Formula; Space group; Case; Functional; Remark; Energy of substitution [eV]
Hg3STe2; C2; substitutional Sb on the Te site (Sb_Te), 1 in every 8 substituted; HSE; doubtful: it includes the strain energy of another functional's geometry; 1.24
niobium trisulfide-I; P-1; substitutional Ta on the Nb site (Ta_Nb) (site 1 of 2), 1 in every 8 substituted; N12; doubtful: it includes the strain energy of another functional's geometry; 0.24
NaPb2O6I; P2_1/c; substitutional Cl on the O site (Cl_O) (site 1 of 3), 1 in every 24 substituted; r²SCAN; -; 1.90
ordered Cd0.5Zn0.5S; Cm; substitutional Hg on the Cd site (Hg_Cd) (site 1 of 2), 1 in every 8 substituted; HSE; doubtful: it includes the strain energy of another functional's geometry; 1.08
Zr2TaMoC4; P1; Sc substituting for Ta, 1 in 4; r2SCAN+SOC; doubtful: it includes the strain energy of another functional's geometry; -0.50
Ca6Pd5; C2/m; Cu substituting for Pd (site 1 of 3), 1 in 15; r²SCAN; -; 1.39
CuTiGe; I4/mmm; substitutional Ga on the Ge site (Ga_Ge), 1 in every 18 substituted; r2SCAN+D3(BJ); -; 0.53
A15 Ta3Au; -; substitutional Pt on the Au site (Pt_Au), 1 in every 8 substituted; AM05; doubtful: it includes the strain energy of another functional's geometry; -1.42
MnFe2Al; I4/mmm; substitutional Bi on the Mn site (Bi_Mn), 1 in every 8 substituted; r²SCAN; doubtful: it includes the strain energy of another functional's geometry; 2.85
Pd4In3; R-3; Pb substituting for In, 1 in 12; r2SCAN+SOC; doubtful: it includes the strain energy of another functional's geometry; 0.97
D022 VAl3; I4/mmm; Li substituting for V, 1 in 9; optB88-vdW; doubtful: it includes the strain energy of another functional's geometry; 1.10
RaAs3; C2/m; substitutional La on the Ra site (La_Ra), 1 in every 8 substituted; GGA-PBEsol; doubtful: the cell isn't fully relaxed; -0.31
HfGe2Si3N8; C2/m; substitutional Ga on the Si site (Ga_Si) (6-fold site), 1 in every 6 substituted; PET-OMat-S (machine-learned potential); -; 2.53
SrPdBi2O6; R3; substitutional Si on the Bi site (Si_Bi) (site 2 of 2), 1 in every 8 substituted; SCAN+rVV10; doubtful: it includes the strain energy of another functional's geometry; -3.07
Sr2Pd4ZnP3; C222; Li substituting for Pd (site 1 of 3), 1 in 12; r²SCAN; -; -0.34
W2B; I4/mcm; Se substituting for B, 1 in 8; LDA; -; 3.84
Mo6IrCu; Pm-3; substitutional Ag on the Cu site (Ag_Cu), 1 in every 4 substituted; r²SCAN; -; 1.04
LiTbCu2P2; C2/m; Mg substituting for Li, 1 in 4; GGA-PBEsol; -; 0.77
Ta5Ga2C3; R-3m; substitutional Si on the Ga site (Si_Ga), 1 in every 8 substituted; GGA-PBEsol; -; 0.08
In2AlN3; P3m1; substitutional C on the N site (C_N) (site 2 of 6), 1 in every 18 substituted; r²SCAN; -; 3.21
tetragonal platinum(II) sulfide; -; substitutional Sn on the S site (Sn_S), 1 in every 16 substituted; r²SCAN; -; 3.22
fluorite-type PtAl2; Fm-3m; V substituting for Pt, 1 in 8; r²SCAN; -; 4.63
In3Ga3SeTe5; Cm; substitutional Pb on the Ga site (Pb_Ga) (site 2 of 3), 1 in every 9 substituted; r2SCAN+D3(BJ); doubtful; 1.16
AlB2-type tantalum diboride; P6/mmm; substitutional Te on the B site (Te_B), 1 in every 16 substituted; PET-OMat-S (machine-learned potential); -; 10.16